With r²SCAN+SOC, we obtain for a (110) slab of Zr2AuAg (#99) (9.8 Å film) a work function Φ of 4.19 eV. With r²SCAN+SOC, we obtain for the (001) surface of Ta2Nb9 (C2/m) (18.6 Å film) a work function Φ of 3.85 eV. Calculations on the (010) surface of TaW2Mo (Immm) (8.9 Å film) with r2SCAN yield a work function Φ of 4.65 eV. Calculations on the (100) surface of Sc2Pd2Ga (Immm) (8.5 Å film) with r2SCAN yield a work function Φ of 4.11 eV. Calculations on substitutional tellurium on the sulfur site (Te_S) (next to 1 Mo and 2 Nb) in a sheet of NbMoS2Se2 (1 in 12) with PBEsol (remark: doubtful) yield a work function Φ of 5.53 eV. Calculations on the (101) surface of Mg2NbPd3 (P4/mmm) (8.5 Å film) with PBEsol yield a work function Φ of 3.96 eV. With LDA, we obtain for a (110) slab of NbW2Mo4 (#69) (6.4 Å film) a work function Φ of 3.98 eV. Calculations on a (001) slab of PtPS (#198) (5.8 Å film) with PBEsol yield a work function Φ of 4.93 eV. With PBEsol, we obtain for a film with its surfaces parallel to the (001) planes of ZrTiSn (about 8 Å thick (on the ordered crystal's own axes), with Ga for the outermost Sn) a work function Φ of 3.61 eV. With HSE06+D3(BJ), we obtain for a two-dimensional structure of NbMo2S2Se4 (#8) (2 layers) a work function Φ of 5.80 eV. With r2SCAN, we obtain for the (100) surface of Nb6MoRu (I4/mmm) (9.1 Å film) a work function Φ of 4.36 eV. Calculations on a (100) slab of MoPt2 (#71) (5.5 Å film) with HSE06 yield a work function Φ of 5.12 eV. Calculations on a sheet of TiSTe (R-3m) (3 layers) with LDA (remark: doubtful) yield a work function Φ of 4.98 eV. Calculations on a (11-20) slab of Ti4AlSnC2 (#187) (4.6 Å film) with HSE06 yield a work function Φ of 3.59 eV. With HSE06, we obtain for a (11-20) slab of V3Ru3Ga2 (#160) (6.3 Å film) a work function Φ of 4.56 eV. With vdW-DF3-opt2, we obtain for a film with its surfaces parallel to the (010) planes of Hf2S3 (about 11 Å thick, with Te for the outermost S) a work function Φ of 4.32 eV. With HSE06, we obtain for a (100) slab of CaMgIn (#62) (7.7 Å film) a work function Φ of 3.03 eV. Calculations on a film with its surfaces parallel to the (100) planes of NbW8 (about 10 Å thick, with Ta for the outermost W) with PBEsol yield a work function Φ of 4.27 eV. Calculations on the (110) surface of Ti5Fe4Rh (P4/mmm) (8.3 Å film) with r2SCAN (remark: doubtful) yield a work function Φ of 4.46 eV. With r2SCAN, we obtain for a (101) slab of PdTl2 (#140) (4.4 Å film) a work function Φ of 3.89 eV. With PBEsol, we obtain for a (110) slab of MgIrAgIn (#216) (4.6 Å film) a work function Φ of 4.01 eV. Calculations on V substituting for Mo in a sheet of WMoS4 (1 in 6) with HSE06 yield a work function Φ of 6.05 eV. Calculations on the (11-20) surface of BaPtZn (P-6m2) (8.8 Å film) with r2SCAN yield a work function Φ of 2.75 eV. Calculations on a (110) slab of MgRuNiAl (#216) (4.2 Å film) with optB88-vdW yield a work function Φ of 3.74 eV.